## Sc3Ag3InSe8 (space group R-3m), neutral Sc interstitial, 30-atom cell, from the pure elements
PET-MAD-S 1.6 (machine-learned potential) results
defect formation enthalpy ΔH_f: -4.02 eV

## La4Si3 (space group I-43d), neutral Si vacancy, 28-atom cell, La-rich
DFT (r2SCAN) results
defect formation enthalpy ΔH_f: 0.45 eV